When Mg transport along the Σ5 (001) twist grain boundary in fcc Al is calculated with DFT-PBEsol (remark: the same calculation in r2SCAN missed its lab check), the migration barrier of the pair of substitutional Mg and a vacancy on Al sites (along [310]) is 0.49 eV, the migration barrier of the pair of substitutional Mg and a vacancy on Al sites (along [-130]) is 0.54 eV, the migration barrier of the Mg interstitial or interstitialcy (along [310]) is 0.67 eV and the migration barrier of the Mg interstitial or interstitialcy (along [-130]) is 0.67 eV.